First-principles data

Formula	Case	Method	Minimum non-bonding separation of adsorbate H from surface Al [angstrom]
SiHMe3 adsorbed on fluorinated α-Al2O3(0001), with 15.3 bridging F per nm²	coverage 0.73 per nm², intact	r2SCAN+rVV10	3.17